GFN1-xTB (tight binding) run on Ga5Al2NAs6 [Cm] (remark: doubtful; without LO-TO splitting) finished: ω_max(Γ) = 459 cm⁻¹